Task: estimate the r²SCAN result for a nitrogen-on-boron antisite defect (N<sub>B</sub>) in c-boron nitride (charge +2) (remark: such values missed their lab check, which had only other elements).
Answer: initial-state B 1s binding-energy shift from the perfect crystal (mean over 11 atoms 2.6 Å from the defect's centre) 1.57 eV